1. hydroxyl-covered monoclinic ZrO₂(-111) with a bridging OH density of 4.5 × 10¹⁴ cm⁻², surface Zr atom (bonded to 6 O; 1.4 Å below the adsorbate-free surface's top heavy atom) beside the adsorbed product of the step OH* + MeSO3H → O3SMe* + H2O, surface coverage 0.75 nm⁻²: HSE06 ΔSCF on r2SCAN+rVV10 geometries (remark: its lab check passed, but had no case like this; the product may have lower forms; less sure for a transition metal in a compound) core-level Zr 3d5/2 binding-energy shift (relative to the substrate's own line) 0.42 eV
2. α-cristobalite SiO₂(101) surface with 4.9 single silanol groups per nm², Zr atom (in C6H18N3Zr; bonded to 3 N, and to 2 O of the surface) of the adsorbed product of the step O-H* + Zr(NMe2)4 → O-Zr(NMe2)3* + HNMe2, surface coverage 0.61 nm⁻²: r2SCAN ΔSCF on r2SCAN+rVV10 geometries (remark: not checked against measurements; the product may have lower forms; less sure for a transition metal in a compound) core-level Zr 3d5/2 binding-energy shift (relative to Zr bonded to 4 N in gaseous Zr(NMe2)4) 0.94 eV, initial-state part of the Zr 3d5/2 shift (relative to Zr bonded to 4 N in gaseous Zr(NMe2)4) 1.34 eV, final-state (screening) part of the Zr 3d5/2 shift (relative to Zr bonded to 4 N in gaseous Zr(NMe2)4) -0.40 eV